DFT results

Crystal	Case	Method	Remark	Energy relative to AbCaB CbAcB stacking [meV per unit cell]	Interlayer distance between facing atomic planes [Å]
an antiparallel bilayer of Bi2SeTe2 midway between AbCaB CbAcB and AbCaB AcBaC stacking	sites lettered from the bottom, anions in capitals	DFT (LDA)	not checked against measurements	37.57	2.982